Calculated properties

| Formula | Symmetry | System | expt. | Functional | Remark | Result |
|---|---|---|---|---|---|---|
| Rh6CrY | P4/mmm | - | - | PBEsol | - | density of states within about 0.2 eV of the Fermi energy 0.860 states/eV per atom; shear modulus (VRH average) 117.3 GPa; Young's modulus (Voigt–Reuss–Hill average) 299.3 GPa; elastic stiffness coefficient c11 349.4 GPa; elastic stiffness coefficient c12 174.2 GPa; elastic stiffness coefficient c13 158.4 GPa |
| Rh2Pd2SbAs | P4mm | +2% uniaxial strain along [110] | - | r2SCAN+SOC | - | density of states within about 0.2 eV of the Fermi energy 0.153 states/eV per atom |
| AlRuMo | P-6m2 | - | - | PBEsol | - | density of states within about 0.2 eV of the Fermi energy 0.668 states/eV per atom; average vF 4.776 10⁵ m/s |
| Cu4Ag3 | I4/mmm | - | - | PBEsol | - | density of states within about 0.2 eV of the Fermi energy 0.295 states/eV per atom |
| YZn2 | Fd-3m | - | - | SCAN | doubtful: the average over energy may be far from the value at the Fermi level itself, and can even change the other way | density of states within about 0.2 eV of the Fermi energy 0.543 states/eV per atom |
| PdCoZr4P2 | Pm | - | - | LDA | - | density of states within about 0.2 eV of the Fermi energy 0.713 states/eV per atom |
| CuBrI | Cmc2_1 | at 4 GPa | - | LDA | - | density of states within about 0.2 eV of the Fermi energy 1.199 states/eV per atom |
| PtZrSe2Te2 | Cm | - | - | r2SCAN+rVV10 | - | density of states within about 0.2 eV of the Fermi energy 0.170 states/eV per atom |
| Ag5Au2 | C2/m | - | - | WC | - | density of states within about 0.2 eV of the Fermi energy 0.270 states/eV per atom |
| Al4Ni2PtIr | I4mm | - | - | PBEsol | - | density of states within about 0.2 eV of the Fermi energy 0.453 states/eV per atom; shear modulus (VRH average) 61.36 GPa; Young's modulus (Voigt–Reuss–Hill average) 166.6 GPa; elastic stiffness coefficient c11 305.1 GPa; elastic stiffness coefficient c12 100.2 GPa; elastic stiffness coefficient c13 179.8 GPa |
| Ru5Cu3Ni | Imm2 | -0.5% biaxial strain in the (001) plane | - | r2SCAN | - | density of states within about 0.2 eV of the Fermi energy 0.925 states/eV per atom; E_strained − E_unstrained 0.882 meV/atom; mean in-plane normal stress in the tension-positive convention -2.258 GPa |
| TiPtNi2Si4 | Pm | -2% uniaxial strain along [001] | - | r2SCAN | - | density of states within about 0.2 eV of the Fermi energy 0.503 states/eV per atom; E_strained − E_unstrained 2.357 meV/atom; σ_uniaxial (tensile > 0) -2.655 GPa |
| MnCu2Pt2 | R-3m | - | - | mBEEF | not the ground state | density of states within about 0.2 eV of the Fermi energy 0.592 states/eV per atom; spin polarisation near the Fermi level -24.72 %; largest on-site spin moment 3.809 Bohr magnetons |
| discandium carbide (Sc2C) | P-3m1 | - | - | OFR2 | - | density of states within about 0.2 eV of the Fermi energy 0.807 states/eV per atom; average vF 2.120 10⁵ m/s |
| Ni3CaSi2 | P6/mmm | +2% biaxial strain in the (10-10) plane, other dimensions held | - | OFR2 | - | density of states within about 0.2 eV of the Fermi energy 0.640 states/eV per atom |
| tetragonal dichromium boride | - | at 3 GPa | - | LDA | - | density of states within about 0.2 eV of the Fermi energy 0.846 states/eV per atom |
| In4GeS3 | I4/mmm | - | - | r2SCAN | - | density of states within about 0.2 eV of the Fermi energy 0.254 states/eV per atom |
| Fe3Ni2 | P4/mmm | - | Fe0.6Ni0.4 (alloy, Fm-3m): ordered moment = 2.44 μB (polycrystal, for Fe, 298 K, disordered, neutron scattering) | r2SCAN | - | density of states within about 0.2 eV of the Fermi energy 0.601 states/eV per atom; spin polarisation near the Fermi level -60.91 %; largest on-site spin moment 3.018 Bohr magnetons |
| PtPd5Lu2Si | Cm | - | - | r2SCAN | - | density of states within about 0.2 eV of the Fermi energy 0.275 states/eV per atom |
| AuFeSb4 | P2/m | +1.5% biaxial strain in the (001) plane | - | r2SCAN | - | density of states within about 0.2 eV of the Fermi energy 0.502 states/eV per atom; E_strained − E_unstrained 5.883 meV/atom; mean in-plane normal stress in the tension-positive convention 2.655 GPa |
| Al2NiPt2Ru3 | P4/mmm | +3.6% shear strain between [001] and [110] | - | WC | - | density of states within about 0.2 eV of the Fermi energy 0.954 states/eV per atom |
| Nb3CN2 | Immm | +3% shear strain between [010] and [001] | - | r2SCAN+rVV10 | - | density of states within about 0.2 eV of the Fermi energy 0.353 states/eV per atom |
| Zn4Ag3CuLi | Imm2 | +1.5% biaxial strain in the (010) plane, other dimensions held | - | HSE06 | - | density of states within about 0.2 eV of the Fermi energy 0.232 states/eV per atom; E_strained − E_unstrained 3.846 meV/atom; mean in-plane normal stress in the tension-positive convention 2.634 GPa |
| NbZr4CN4 | R3m | - | - | r2SCAN | - | density of states within about 0.2 eV of the Fermi energy 0.316 states/eV per atom |
| Pt3Co3FeMn | P4mm | - | - | LDA | - | density of states within about 0.2 eV of the Fermi energy 1.257 states/eV per atom; spin polarisation near the Fermi level 9.28 %; largest on-site spin moment 2.775 Bohr magnetons |
| Cd2Cu2PAs | P-6m2 | - | - | rSCAN | - | density of states within about 0.2 eV of the Fermi energy 0.255 states/eV per atom |
| Al4GaLa2Si | Amm2 | - | - | HSE06 | doubtful | density of states within about 0.2 eV of the Fermi energy 0.193 states/eV per atom |
| Cu2BaGe | P6_3/mmc | - | - | HISS | - | density of states within about 0.2 eV of the Fermi energy 0.253 states/eV per atom |
| HfRuGa2 | Cmcm | - | - | r2SCAN | - | density of states within about 0.2 eV of the Fermi energy 0.652 states/eV per atom |
| Cu2RhIrMo4 | P4/mmm | - | - | HSE06 | - | density of states within about 0.2 eV of the Fermi energy 0.735 states/eV per atom |
| V2WS4Se2 | P3m1 | - | - | BEEF-vdW | - | density of states within about 0.2 eV of the Fermi energy 0.341 states/eV per atom; spin polarisation near the Fermi level -65.19 %; largest on-site spin moment 0.938 Bohr magnetons |
| Rh2LaO6 | P-31m | +2.4% biaxial strain in the (10-10) plane, other dimensions held | - | PBEsol | - | density of states within about 0.2 eV of the Fermi energy 0.531 states/eV per atom; spin polarisation near the Fermi level -10.02 %; largest on-site spin moment 0.765 Bohr magnetons; E_strained − E_unstrained 12.51 meV/atom; mean in-plane normal stress in the tension-positive convention 6.486 GPa |